Simulation summary

| Crystal | Symmetry | System | Theory | Remark | Result |
|---|---|---|---|---|---|
| FeCo4Pt6Zn | Pmm2 | - | DFT (PBEsol) | - | density of states within about 0.4 eV of the Fermi energy 1.038 states/eV per atom; near-EF spin polarization -53.31 %; largest atomic spin magnetic moment 2.955 Bohr magnetons |
| PdZn4 | Immm | in the PdCu4 lattice | DFT (r2SCAN) | - | mean distance to the closest neighbouring atom 2.552 Å; average of the 12 shortest interatomic distances from the Zn site 2.586 Å |
| Zr4GaCdC2 | P-6m2 | - | DFT (PBEsol) | - | density of states within about 0.2 eV of the Fermi energy 0.569 states/eV per atom |
| ordered In0.5Al0.5Sb0.25As0.75 | P3m1 | - | GAM | - | heat of formation 0.1 eV atom⁻¹ |
| V6GaIr | Pm-3 | - | RPA@r2SCAN | - | heat of formation -0.4 eV atom⁻¹ |
| PdNi2InSb | P3m1 | - | HISS+SOC | - | cell volume per atom 16 Å3/atom |
| KAu2P | I-42d | (001) biaxial strain, ε∥ = +1.5%, ε⊥ = 0 | DFT (PBEsol) | doubtful | conduction-band effective mass 0.11 m_e |
| Ta2S5 | Cmmm | - | DFT (r2SCAN) | - | cell volume per atom 25 Å3/atom |